Computed values

According to r2SCAN, CdMgS₂ in Pmn2₁, no. 31 (uniaxially strained by +1.2% along [001]) has a lowest zone-centre optic mode frequency (negative when imaginary) of 49.54 cm^-1, an average ε_∞ of 4.516 and an orientationally averaged refractive index in the long-wavelength limit of 2.125.
At the PBEsol level, GaInN₂ in R3̄m, no. 166 shows a lowest zone-centre optic mode frequency (negative when imaginary) of 128.5 cm^-1.
At the r2SCAN level, GdAlO3 in R-3c shows a lowest zone-centre optic mode frequency (negative when imaginary) of 38.64 cm^-1.
At the r2SCAN level, V3B4 in Immm shows a lowest zone-centre optic mode frequency (negative when imaginary) of 250.0 cm^-1.
At the PET-OMAD-S (machine-learned potential) level, I₅In₄Rb in I4/m, no. 87 (biaxially strained by +2.25% in the (001) plane, cell otherwise fixed) shows a lowest zone-centre optic mode frequency (negative when imaginary) of 12.14 cm^-1.
At the r2SCAN level, SiZr₅ in R32, no. 155 shows a lowest zone-centre optic mode frequency (negative when imaginary) of 71.10 cm^-1.
According to PET-OMat-S (machine-learned potential), Cu₂PtTi in Cmmm, no. 65 has a lowest zone-centre optic mode frequency (negative when imaginary) of 84.89 cm^-1.
According to PBEsol, PbSc in Cmcm, no. 63 has a lowest zone-centre optic mode frequency (negative when imaginary) of 39.98 cm^-1.
According to LDA, In2AlGaTe4 in I-42m has a lowest zone-centre optic mode frequency (negative when imaginary) of -28.63 cm^-1.
According to HSE06, Br₅CrLi₂O in Cm, no. 8 has a lowest zone-centre optic mode frequency (negative when imaginary) of 16.32 cm^-1.
At the r2SCAN level, Be₂Cd₂S₃Se in Pmm2, no. 25 shows a lowest zone-centre optic mode frequency (negative when imaginary) of 48.26 cm^-1, an average ε_∞ of 5.548 and an orientationally averaged refractive index in the long-wavelength limit of 2.355.
At the PBEsol level, NbSi in Pnma, no. 62 shows a lowest zone-centre optic mode frequency (negative when imaginary) of 132.3 cm^-1.